Simulation summary

Formula, Space group, Case, Functional, Remark, Result
gas-phase reaction Ru(C2H5)Cp(CO)2 + SiH(OSiH3)3 → RuHCp(CO)2 + Si(OSiH3)3(CH2CH3), -, second reactant: a molecular model of a hydride; surface modeled: silica, r2SCAN-D4//ωB97X-D3(BJ), "not checked against measurements; DFT didn't confirm the whole path; part of the path wasn't followed, so the barrier may be higher", enthalpy barrier at 298 K for the singlet channel relative to the free reactants 162.9 kJ mol⁻¹
oxygen vacancy in amorphous In–Zn–O (In:Zn = 2:1), -, "Fermi level at the conduction band minimum, against ½O2", HSE06, a learned potential made the glass; not checked against measurements, "std. dev. of formation energy over sites, q = +2 0.48 eV"
"dried amorphous SiO2, with strained, exposed Si and 1.4 free OH per nm²", -, "C atom (bonded to 2 O and C) of intact adsorbed tBuCOOH, coverage 0.69 per nm²", PBEsol ΔSCF on r2SCAN+rVV10 geometries, "its lab check passed, but had no case like this; one small patch, and a learned potential made the glass; the surface is metastable, as it has a lower form; at best metastable, as a reacted form is lower; less sure, as electrons probably drifted into a level that the hole pulls down", "C 1s core-level binding energy (CLBE, from the surface's pre-adsorption vacuum level, aligned to one measured peak) 295.45 eV"
"hydrogen interstitial (H_i) in low-density amorphous InGaZnO4, density 5.24 g/cc", -, "168-atom sample no. 1, Fermi level at the conduction band minimum, against ½H2", HISS, a learned potential made the glass; not checked against measurements, "E_form (q = +1, most stable site) -0.01 eV; lowest formation energy over sites at charge -1, considering only hydride configurations at -1 -0.41 eV; E_form at the most stable site (OH beside 2 trapped e⁻, q = -1) -1.05 eV"
amorphous indium gallium oxide with an atomic In:Ga ratio of 1:2, -, hydroxyl's O at interstitial H (charge -1; with two electrons trapped on metals), HSE06 on r2SCAN geometries, such values missed their lab check; a learned potential made the glass; some sites may ionize in a larger cell; most sites include a lasting rearrangement of the glass; most sites are probably less stable than at charge +1, mean absolute nuclear quadrupole coupling constant C_Q of oxygen-17 across 8 sites 5.94 MHz; lowest absolute value of C_Q(¹⁷O) across 8 sites 4.68 MHz; 8-site maximum of the magnitude of C_Q = eQV_zz/h for O-17 6.86 MHz; 1σ scatter of absolute ¹⁷O C_Q values over 8 sites 0.74 MHz
gaseous Mo(CH3O)(OH)F2, -, -, ωB97X-D3(BJ), -, electric dipole moment 2.16 D
hexagonal GaN, -, "Sc_Ga-V_Ga pair, net spin 2 μB at charge -1 and 1 μB at charge -2", HSE06, such values missed their lab check, "PL FWHM (0 K, hole capture, initial charge -2) 0.37 eV"
organosilicate glass (SiCOH) with two methyl groups to three Si (modelled as Si27C18O45H54), -, "reaction Si-CH3 + HCl → Si-Cl + CH4 of one molecule with one Si-CH3 bond, at one 1.84 Å bond picked as typical, with the attacked Si bonded to 3 O and 1 C, and the leaving C to 3 H and 1 Si at angles of 111°, 111° and 111° to the bond", rev-vdW-DF2 on r2SCAN+rVV10 geometries, the same calculation in r2SCAN+rVV10 missed its lab check on reaction energies; the glass is a bond-switching model, overall reaction energy from the separated molecule and glass to the reacted glass and gaseous by-product (negative if exothermic) -1.00 eV
O2* → 2 O* on EtCp-precovered Ru(0001) (1.9 EtCp/nm²), -, 1.59 nm² cell, rev-vdW-DF2, "this method missed its lab check on clean surfaces' barriers; no saddle, as the path falls straight to the products; the top lies below the separated reactants or products", energy at the proposed path's maximum minus that of the non-interacting adsorbed products 3.33 eV
gaseous Mo(OAc)2, -, name: bis(acetato)molybdenum, binary-encounter-Bethe (BEB) theory on Hartree-Fock orbitals with an ωB97M-V threshold, not checked against measurements; Hartree-Fock's electronic state may differ from DFT's, total electron-impact ionization cross section at 50 eV 15.9 Å²; total electron-impact ionization cross section at 70 eV 17.7 Å²; total electron-impact ionization cross section at 100 eV 18.0 Å²; total electron-impact ionization cross section at 200 eV 15.2 Å²; total electron-impact ionization cross section at 500 eV 9.36 Å²; total electron-impact ionization cross section at 1000 eV 5.79 Å²
gas-phase dissociative ionization e⁻ + AlMeBr2 → AlBr2⁺ + CH3 + 2 e⁻, -, -, B2GP-PLYP-D3(BJ)//ωB97X-D3(BJ), not checked against measurements, thermochemical onset at 0 K 10.94 eV
intermediate state in Zr-O bond cleavage by Cl⁻(aq) in ZrO2 modeled as the cluster Zr(OH)3-OZr(OH)3, -, "3 further explicit waters, etchant at 1 mol/L, a path on which the metal first binds the new group; at this point: with the bond whole and a new group other than water on the metal", B3LYP-D4/C-PCM, -, Zr–O distance to the leaving group 2.229 Å; Zr–Cl bond distance (new bond) 2.645 Å; new bond–leaving group bond angle 90 deg
transition state of the gas-phase oxygen transfer WO3 + CO → WO2 + CO2, -, "singlet path, step 1 of 2", ωB97X-D3(BJ), -, d(W–O) for the bond broken by the reaction 1.85 Å; Mayer bond order (MBO) of the W–O bond cleaved during the reaction 1.30; carbon–oxygen distance for the bond that the reaction forms 1.63 Å; Mayer bond order of the C–O bond formed in the reaction 0.51
CoAl, "Pm-3m, cubic", "one S atom captured by the Co monovacancy, S next to 8 Al and 6 Co", RPBE on rescaled r2SCAN geometries, "not checked against measurements; run without spin, though r2SCAN would give the crystal moments; the small cell strains the interstitial, raising its energy", "binding energy E_b between the vacancy and the S interstitial (zero-point vibrations omitted, positive if binding is favourable) 3.02 eV; S–vacancy binding energy (relative to interstitial S, positive for attraction, with r2SCAN ZPE correction) 3.07 eV"
elementary step Mo(PF2)2* + * → Mo(PF2)* + PF2* on Mo(110), -, -, harmonic transition-state theory on rev-vdW-DF2, "this method missed its lab check on barriers; only an estimate, as no saddle converged; a reactant or product has no intact minimum", "log10 k_b (s⁻¹ per site, unit coverages) at 300 °C 8.5"
Pd on free-standing pristine 1L 1H-MoS2 under +2% biaxial strain (tensile), -, -, HSE06+rVV10 on r2SCAN+rVV10 geometries, not checked against measurements, trans-sheet penetration energy barrier measured from the as-landed position 3.82 eV
"hydroxylated monoclinic ZrO2(-111), with 2.3 terminal OH, 2.3 bridging OH and 2.3 H2O per nm²", -, "etch step *Zr + *OH + HF(g) → *Zr-F + H2O(g) (HF turning OH into H2O), 1.33 nm² cell", RPBE//r2SCAN+rVV10, not checked against measurements; a better way to the gas may need less, desorption energy of the gas-phase product 0.42 eV
CH adsorbate on Ir(111), -, -, rev-vdW-DF2, -, "net Bader charge of the adsorbate -0.31 e; ΔWF on adsorption, 1.03 nm² per adsorbate -0.23 eV; highest unscaled harmonic adsorbate frequency ω_max 3002 cm-1"
gaseous Sc(MeCp), -, name: (methylcyclopentadienyl)scandium, ωB97M-V//ωB97X-D3(BJ), -, ground state multiplicity M 3
"the aqueous conversion of [WO2(HPO4)(OH)2(H2O)]²⁻ (octahedral, singlet, ligand bound by 1 phosphoryl O, protonated at phosphoryl O) to [WO2(PO4)(OH)(H2O)]²⁻ (octahedral, singlet, ligand bound by 2 phosphoryl O)", -, "balanced by liquid water; ligand, in any protonation state: phosphate", ωB97M-V/SMD//B3LYP-D4 with 12 explicit outer waters and a learned potential's vibrations, not checked against measurements; unsure by about 10 kJ/mol, change in standard Gibbs free energy at 25 °C 8.0 kJ mol⁻¹
gas-phase ligand exchange WH2Cp2 + SiH2Cl2 → WHCp2Cl + SiH3Cl, -, -, ωB97M-V//ωB97X-D3(BJ), not checked against measurements, Δ_rH(298 K) 28.5 kJ mol⁻¹; reaction free energy ΔG at 100 °C and 1 bar 29.6 kJ mol⁻¹; reaction free energy ΔG at 200 °C and 1 bar 30.1 kJ mol⁻¹; reaction free energy ΔG at 300 °C and 1 bar 30.5 kJ mol⁻¹; reaction free energy ΔG at 400 °C and 1 bar 31.1 kJ mol⁻¹
selenium-doped GaAs (F-43m) with a dopant concentration of 3.4×10²⁰ atoms/cm³ (1.56% of the arsenic replaced), -, "periodic array of neutral dopants, at the undoped r2SCAN lattice, no spin-orbit coupling", LAK on r2SCAN geometries, the same calculation in HSE06 missed its lab check, "calculated bandgap shift upon doping, measured between the host-like band edges -0.048 eV"
the gas-phase dissociative electron attachment e⁻ + Si(SiH3)F2 → SiF2 + SiH3⁻, -, -, r2SCAN-D4//ωB97X-D3(BJ), not checked against measurements, thermochemical onset at 0 K 0.11 eV
amorphous Si3N4 with 4.3 NH2 and 4.3 NH per nm², -, "reaction N-[C4H8O]* + Mo(NtBu)2(NMe2)2 → N-Mo(NtBu)2(NMe2)* + [C4H8O]NMe2* (Mo(NtBu)2(NMe2)2 = bis(tert-butylimido)bis(dimethylamido)molybdenum) at a full inhibitor layer of butanal (bound by butanal → C4H8O*; 0.9 per nm²), 1.16 nm² cell", optB88-vdW//r2SCAN+rVV10, "not checked against measurements; crowded by its periodic images; from a constrained structure, not a true saddle; its edge-sharing tetrahedra may be unusually reactive; one patch of a glass that a learned potential made; the slab has a lower form", activation energy from the adsorbed state 5.29 eV